formula  case  functional  remark  result
gas-phase reaction BHBr2 → BHBr + Br  -  ωB97M(2)//PBE0-D3(BJ)  not checked against measurements  reaction enthalpy at 298 K 432.1 kJ/mol
gas-phase reaction AlH(CH3)I → AlHI + CH3  -  ωB97M-V//PBE0-D3(BJ)  not checked against measurements  reaction enthalpy at 298 K 348.6 kJ/mol
the gas-phase reaction Hf(CH3)2Cp2 + cyclo[NHSiH2NHSiH2] → Hf(NHSiH2NHSiH2(cyclo[CHCHCHCHCH]))(CH3)2Cp  second reactant: a molecular model of a silazane ring of two Si; surface modeled: silicon nitride  ωB97M-V//ωB97X-D3(BJ)  not checked against measurements; the new group bends back onto the metal, which a surface may not allow; a structure keeps a stray imaginary mode  reaction enthalpy at 298 K 7.4 kJ/mol; Gibbs energy of reaction at 100 °C and 1 bar 69.3 kJ/mol; Gibbs energy of reaction at 200 °C and 1 bar 87.2 kJ/mol; Gibbs energy of reaction at 300 °C and 1 bar 105.0 kJ/mol; Gibbs energy of reaction at 400 °C and 1 bar 122.9 kJ/mol
gas-phase reaction Hf(CH3O)3Cp + cyclo[NHSiH2NHSiH2] → Hf(NHSiH2NHSiH2(cyclo[CHCHCHCHCH]))(CH3O)3  second reactant: a molecular model of a silazane ring of two Si; surface modeled: silicon nitride  PBE0-D3(BJ)//ωB97X-D3(BJ)  not checked against measurements; the new group bends back onto the metal, which a surface may not allow; a structure keeps a stray imaginary mode  reaction enthalpy at 298 K -27.5 kJ/mol
gas-phase reaction Li(NMe2) → LiH + MeN=CH2  -  r2SCAN-D4//PBE0-D3(BJ)  not checked against measurements  reaction enthalpy at 298 K 150.2 kJ/mol
gas-phase reaction TaCl4(NiPr2) → TaCl4(NHiPr) + propene  -  ωB97M-V//PBE0-D3(BJ)  not checked against measurements  reaction enthalpy at 298 K 67.5 kJ/mol; Gibbs energy of reaction at 298 K and 1 bar 9 kJ/mol; Gibbs energy of reaction at 500 K and 1 bar -31 kJ/mol; Gibbs energy of reaction at 700 K and 1 bar -71 kJ/mol
gas-phase reaction Co(Me-amd)2 + H2O → Co(OH)(Me-amd) + HMe-amd  Me-amd: N,N'-dimethylacetamidinato  PBE0-D3(BJ)  not checked against measurements; a ground state's spin is unsure  reaction enthalpy at 298 K 57.0 kJ/mol; reaction entropy at 298 K and 1 bar 41 J/(mol K)
gas-phase reaction W(NtBu)2Et2 → W(NtBu)2HEt + C2H4  -  ωB97M-V//PBE0-D3(BJ)  not checked against measurements  reaction enthalpy at 298 K 113.4 kJ/mol; Gibbs energy of reaction at 298 K and 1 bar 68 kJ/mol; Gibbs energy of reaction at 500 K and 1 bar 35 kJ/mol; Gibbs energy of reaction at 700 K and 1 bar 3 kJ/mol
gas-phase reaction Ta(tBu)F4 → TaHF4 + Me2C=CH2  -  r2SCAN-D4//PBE0-D3(BJ)  not checked against measurements  reaction enthalpy at 298 K 120.4 kJ/mol
Ni(CH$_{3}$N(CH$_{2}$)CH$_{2}$CH(CH$_{3}$)O)(dmap) + H$_{2}$ product channel of the gas-phase Ni(dmap)2 + H reaction  dmap: 1-dimethylamino-2-propoxide  PBE0-D3(BJ)//ωB97X-D3(BJ) (ωB97X-V for some structures)  the same calculation in ωB97M-V missed its lab check on transition metals' reaction enthalpies; spin-contaminated  reaction enthalpy at 298 K -67.7 kJ/mol
gas-phase reaction cyclo[CH(CH2CH3)CH2CH2CH2CH2] → cyclo[CH2CH2CH2CH2CH] + C2H5  -  r2SCAN-D4//PBE0-D3(BJ)  -  reaction enthalpy at 298 K 309.5 kJ/mol
gas-phase reaction As(NMe2)3 + H2O → As(NMe2)2(OH) + HNMe2  -  ωB97M-V//PBE0-D3(BJ)  not checked against measurements  reaction enthalpy at 298 K -18.7 kJ/mol; Gibbs energy of reaction at 298 K and 1 bar -28 kJ/mol; Gibbs energy of reaction at 500 K and 1 bar -35 kJ/mol; Gibbs energy of reaction at 700 K and 1 bar -42 kJ/mol